Simulation summary

Task: estimate the PBE result for Cs2Al2SO3 (R-3m).
Answer: mass density 3.961 g/cm^3, average nearest-neighbor distance ⟨dNN⟩ 2.256 Å, lattice parameter a 5.839 Å, unit cell dimension c 17.03 Å, average bond length from O to its 2 closest atoms 1.750 Å and average bond length from S to its 2 closest atoms 2.369 Å

Q: What does r2SCAN give for the (110) surface of NiRu (P4/mmm) (5.4 Å film) (remark: doubtful)?
A: The electronic density of states near the Fermi level (within about 0.2 eV) is 1.454 states/eV per atom.

Q: What does LDA give for a neutral missing rubidium atom (VRb) in KRbSn2O3 (R-3m) (periodic cell with 28 atoms)?
A: The average outward displacement of the defect's nearest neighbors is 0.120 Å and the maximum host-atom displacement Δr_max is 0.122 Å.

Task: estimate the PW91 result for SiAl2(10-10) surface (P-3m1) (22.2 Å thick).
Answer: surface energy 0.77 J/m^2

Q: What does PBEsol give for Mn2Fe3(010) surface (Fmmm) (5.9 Å thick) (remark: doubtful)?
A: The electronic density of states near the Fermi level (within about 0.2 eV) is 1.476 states/eV per atom, the spin polarisation in the vicinity of the Fermi level is 10.07 % and the largest local spin magnetic moment μ_spin is 2.307 μB.

Q: What does PBE+U give for a two-dimensional crystal of NiPO3 (C2/m) (2L) (remark: not the ground state)?
A: The largest local spin magnetic moment μ_spin is 1.719 μB.

Task: estimate the r2SCAN result for alpha-MoB2(10-11) surface (6.1 Å thick).
Answer: surface energy 1.12 J/m^2

Q: What does PBE give for a vanadium dopant on a germanium site in Sn2HfGeN4 (Cm) (on 1 of 4 sublattice sites)?
A: The lattice parameter a is 9.530 Å, the lattice parameter b is 5.913 Å, the unit cell dimension c is 5.347 Å, the average distance from the dopant site to its 4 nearest neighbors is 1.879 Å and the per-atom volume change ΔV/V0 is 0.090 %.

Q: What does HSE06@PBE give for SnPtS4 (P2/m)?
A: The calculated direct gap Eg,dir is 1.693 eV.

Task: estimate the PBE result for Pd2LiBi(110) surface (Fm-3m) (4.6 Å thick).
Answer: work function Φ 3.49 eV

Task: estimate the rev-vdW-DF2 result for a two-dimensional crystal of ordered SnS1.5Se0.5 (Pm) (thickness 1 layer) (remark: doubtful).
Answer: E_vac − E_VBM 6.76 eV

Task: estimate the SevenNet-l3i5 (machine-learned potential) result for K2AgAs (Cmcm).
Answer: ΔHf -0.43 eV per atom